First-principles data

orthorhombic Pd3BaO4 (Cmmm, orthorhombic)
functional: DFT-PBEsol
formation energy: -0.91 eV/atom

tetragonal AlVCu (I4mm, tetragonal)
functional: DFT-PBEsol
formation energy: -0.14 eV/atom

BaAgZn6 (P4/mmm)
functional: hybrid DFT (HSE06)
remark: doubtful: it includes the strain energy of another functional's geometry
formation energy: -0.06 eV/atom

trigonal MoZnN2 (P-3m1, trigonal)
functional: DFT (r2SCAN)
formation energy: -0.10 eV/atom

tetragonal ordered ZnS0.25Se0.25Te0.5 (P-4m2, tetragonal)
functional: DFT-PBEsol
formation energy: -0.53 eV/atom

orthorhombic VB4 (Immm, orthorhombic)
functional: RPA@PBEsol
remark: doubtful: it includes the strain energy of another functional's geometry
formation energy: -0.27 eV/atom

MnFe2Co4Pt2 (P3m1)
functional: MS0
remark: doubtful: it includes the strain energy of another functional's geometry
formation energy: -0.10 eV/atom

Ru2GeSi (P21)
functional: MACE-MPA-0 (machine-learned potential)
formation energy: -0.47 eV/atom

orthorhombic AlIr6Sc5 (Immm, orthorhombic)
functional: N12
formation energy: -0.96 eV/atom

monoclinic KScS2O8 (C2/m, monoclinic)
functional: DFT-PBEsol
formation energy: -2.17 eV/atom

rhombohedral PbCsBr3 (R-3c, rhombohedral)
functional: WC
remark: doubtful: it includes the strain energy of another functional's geometry
formation energy: -1.40 eV/atom

orthorhombic AlTi3Pt3Co (C222, orthorhombic)
functional: DFT (r2SCAN)
remark: doubtful: it includes the strain energy of another functional's geometry
formation energy: -0.79 eV/atom

cubic Ag3Fe (Pm-3m, cubic)
functional: DFT (r2SCAN)
remark: not the ground state; doubtful: the run may have ended in a false, metastable or unconverged electronic or spin state
formation energy: 0.40 eV/atom

Hf2Cr3Si (P63/mmc)
functional: DFT-PBEsol
formation energy: -0.37 eV/atom

tetragonal CoRhCaP2 (I-4m2, tetragonal)
functional: PET-OMat-S (machine-learned potential)
formation energy: -0.89 eV/atom

monoclinic Cu3Pd4Ta2 (C2/m, monoclinic)
functional: PET-OMat-S (machine-learned potential)
formation energy: -0.28 eV/atom

monoclinic NiV5Ge4 (Pm, monoclinic)
functional: DFT-PBEsol
formation energy: -0.15 eV/atom

tetragonal Rh6CrY (P4/mmm, tetragonal)
functional: SCAN
remark: doubtful: it includes the strain energy of another functional's geometry
formation energy: -0.30 eV/atom

orthorhombic Al5Ni6Ge (Cmmm, orthorhombic)
functional: DFT-PBEsol
formation energy: -0.60 eV/atom

rutile-type TaO2
functional: SevenNet-0 (machine-learned potential)
formation energy: -2.63 eV/atom

hexagonal LaFI2 (P63/mmc, hexagonal)
functional: SevenNet-l3i5+D3(BJ) (machine-learned potential)
formation energy: -2.70 eV/atom

rhombohedral AlIn2TiO6 (R3, rhombohedral)
functional: DFT-PBEsol
formation energy: -2.28 eV/atom

orthorhombic Ni4Ru5Nb3 (Pmmm, orthorhombic)
functional: hybrid DFT (HSE06)
formation energy: -0.25 eV/atom

hexagonal Co2Si (P63/mmc, hexagonal)
functional: DFT (r2SCAN)
formation energy: -0.23 eV/atom
experimental value: Co2Si (Pnma): formation enthalpy = -28 kcal/mol, or -0.405 eV/atom (298 K)